Calculated properties

## YZnON in #156
HSE06 results
computed smallest direct gap: 3.44 eV
computed Eg (with SOC): 3.43 eV

## orthorhombic lithium tetrahydridoborate
r2SCANh results
average H2 desorption energy for complete release: 0.91 eV per molecule
maximum mass loss as H2: 18.51 %

## SrBr2 in P4/n, (111) surface
r2SCAN results
surface energy γ: 0.26 J m-2

## Zr2Ge in #140
r2SCAN, harmonic results
softest optical mode frequency at the Γ point (r2SCAN, negative for an unstable mode): 131 1/cm
highest Γ-point phonon frequency without LO-TO splitting (r2SCAN): 257 1/cm
lowest cell-doubling phonon frequency (r2SCAN, negative if imaginary): 90 1/cm
frequency of the most unstable phonon mode from r2SCAN (negative, or 0 if all modes are stable): 0 1/cm
ω_max (r2SCAN): 257 1/cm
⟨ωph⟩ (r2SCAN): 172 1/cm